Computed values

formula; symmetry; theory; absorption of a small sphere in water (400 to 700 nm) [μm²/μm³]; absorption of a small sphere in water (700 to 1350 nm) [μm²/μm³]
ZnRhNb; Imm2, no. 44; r2SCAN meta-GGA; 12; 5.0
Zn3MnSc4; P4/mmm, no. 123; r2SCAN meta-GGA; 19; 9.1